Calculated properties

Task: estimate the LAK result for Fe substituting for Rh (site 4 of 5) in Rh₅Ru₇ (P3m1) (20% Fe).
Answer: near-Fermi-level density of states (DOS, window half-width ≈ 0.4 eV) 0.986 states/eV per atom, spin polarisation near the Fermi level -7.17 %, net spin magnetization integrated over the cell 2.578 μ_B and largest atomic spin magnetic moment 3.162 μ_B

Q: What does GGA-PBEsol give for Si substituting for Sn in hexagonal Mn₃Sn (1 in 6)?
A: The near-Fermi-level density of states (DOS, window half-width ≈ 0.4 eV) is 1.248 states/eV per atom, the spin polarisation near the Fermi level is 31.32 %, the net spin magnetization integrated over the cell is 29.16 μ_B and the largest atomic spin magnetic moment is 1.776 μ_B.

Q: What does HISS give for Sc8PdCu2 (C2/m)?
A: The near-Fermi-level density of states (DOS, window half-width ≈ 0.4 eV) is 0.566 states/eV per atom.

Q: What does GGA-PBEsol give for GaIn₃Rh₄Zr₄ (Imm2)?
A: The near-Fermi-level density of states (DOS, window half-width ≈ 0.4 eV) is 0.722 states/eV per atom, the Hill-averaged shear modulus GH is 35.37 GPa, the polycrystalline Young's modulus (Hill) is 98.14 GPa, the largest normal-mode wavenumber at the simulation cell's Brillouin-zone center is 231.9 1/cm, the mixing energy relative to ZrRhGa and ZrRhIn in the P6̄m2 structure is 7.138 meV/atom and the Poisson's ratio νH in the Hill approximation is 0.387.

Task: estimate the r²SCAN result for a neutral Mg vacancy (next to 1 Ca, 5 Mg and 4 Rh) in CaMg₈Rh₄ (C2/m) (26-atom cell).
Answer: near-Fermi-level density of states (DOS, window half-width ≈ 0.4 eV) 0.477 states/eV per atom

Task: estimate the WC result for WP2 (C2/m).
Answer: near-Fermi-level density of states (DOS, window half-width ≈ 0.4 eV) 0.317 states/eV per atom

Q: What does GGA-PBEsol give for Al₃Ca₄Si (Pmm2)?
A: The near-Fermi-level density of states (DOS, window half-width ≈ 0.4 eV) is 0.590 states/eV per atom.

Task: estimate the GGA-PBEsol result for Zr substituting for U in U2PtC2 (I4/mmm) (1 in 10).
Answer: near-Fermi-level density of states (DOS, window half-width ≈ 0.4 eV) 1.613 states/eV per atom, spin polarisation near the Fermi level 47.63 %, net spin magnetization integrated over the cell 9.269 μ_B and largest atomic spin magnetic moment 0.845 μ_B

Q: What does GGA-PBEsol give for Ti7As2S2 (Imm2)?
A: The near-Fermi-level density of states (DOS, window half-width ≈ 0.4 eV) is 0.647 states/eV per atom.

Task: estimate the vdW-DF2 result for CuGe₂Ni₅ (Pbam).
Answer: near-Fermi-level density of states (DOS, window half-width ≈ 0.4 eV) 0.497 states/eV per atom

Q: What does r2SCAN+SOC give for C₂OZr₄ (P1̄)?
A: The near-Fermi-level density of states (DOS, window half-width ≈ 0.4 eV) is 0.321 states/eV per atom.

Task: estimate the GGA-PBEsol result for Ge substituting for C (site 2 of 3) in Nb2Ti3C5 (R-3m) (1 in 20).
Answer: near-Fermi-level density of states (DOS, window half-width ≈ 0.4 eV) 0.315 states/eV per atom

Task: estimate the r2SCAN+D3(BJ) result for Pd₅SnTe₂ (Fmmm).
Answer: near-Fermi-level density of states (DOS, window half-width ≈ 0.4 eV) 0.402 states/eV per atom

Q: What does GGA-PBEsol give for MnAl3 (P42/mnm)?
A: The near-Fermi-level density of states (DOS, window half-width ≈ 0.4 eV) is 0.390 states/eV per atom, the spin polarisation near the Fermi level is 28.20 %, the Hill-averaged shear modulus GH is 70.37 GPa, the polycrystalline Young's modulus (Hill) is 174.0 GPa, the C11 is 196.3 GPa and the C12 is 63.91 GPa.

Task: estimate the HSE12s result for In substituting for Ga in GaRhV₂ (I4/mmm) (1 in 8).
Answer: near-Fermi-level density of states (DOS, window half-width ≈ 0.4 eV) 0.427 states/eV per atom

Q: What does HSE give for Cd substituting for Pd in PdV₂ (Fd3̄m) (1 in 8)?
A: The near-Fermi-level density of states (DOS, window half-width ≈ 0.4 eV) is 0.646 states/eV per atom.

Task: estimate the HSE result for Ni4AgIn (F-43m) (remark: not the ground state; doubtful).
Answer: near-Fermi-level density of states (DOS, window half-width ≈ 0.4 eV) 0.631 states/eV per atom

Task: estimate the DFT-LDA result for spinel Mg₂O₄V.
Answer: near-Fermi-level density of states (DOS, window half-width ≈ 0.4 eV) 0.363 states/eV per atom, spin polarisation near the Fermi level 99.57 % and largest atomic spin magnetic moment 1.040 μ_B

Q: What does r²SCAN give for a neutral Ag vacancy in AgAlGa₂Sc₄ (R3̄m) (32-atom cell)?
A: The near-Fermi-level density of states (DOS, window half-width ≈ 0.4 eV) is 0.673 states/eV per atom.

Q: What does r²SCAN give for Ti substituting for Ta in CuNiRuTa (Pmmm) (1 in 8)?
A: The near-Fermi-level density of states (DOS, window half-width ≈ 0.4 eV) is 0.290 states/eV per atom.

Q: What does r²SCAN give for I substituting for Te in Cu₂SiTe₄ (I4̄2m) (3.12% I)?
A: The near-Fermi-level density of states (DOS, window half-width ≈ 0.4 eV) is 0.598 states/eV per atom.

Q: What does r²SCAN give for a neutral Ir-on-Zr antisite in Zr2IrPt3Si4 (P-4m2) (40-atom cell)?
A: The near-Fermi-level density of states (DOS, window half-width ≈ 0.4 eV) is 0.294 states/eV per atom.

Q: What does HSE06+D3(BJ) give for S₅Se₃TaW₃ (Pm) (remark: doubtful: the cell's symmetry or starting geometry may have kept it from a lower structure)?
A: The near-Fermi-level density of states (DOS, window half-width ≈ 0.4 eV) is 0.161 states/eV per atom.

Task: estimate the AM05 result for Cu₄Ge₄Sc₃ (C2/m).
Answer: near-Fermi-level density of states (DOS, window half-width ≈ 0.4 eV) 0.267 states/eV per atom